Simulation summary

A (10-10) thin film of AgZr2Sc6 (about 15 Å thick (on the ordered crystal's own axes), with Lu for the outermost Sc) was studied in HSE06, where its calculated electronic band gap equals 0.00 eV.